Computed values

| compound | symmetry | functional | net moment [μB/atom] |
|---|---|---|---|
| BaFe2O4·H2O | Cm, No. 8 | r2SCAN+rVV10 | 0.00 |
| Li2VCl4 | Imma, No. 74 | r2SCAN+U+rVV10 | 0.00 |